Pb2CdV2O8 in P21/m by PBE+U → formation enthalpy -2.00 eV atom⁻¹
MgCdZn2O4 in P3m1, P3m1 ordering, 40% unlike pairs by PBE → a-axis length 3.363 Å, lattice constant c 10.96 Å, volumetric mass density 5.126 g cm⁻³, average nearest-neighbour interatomic distance 2.017 Å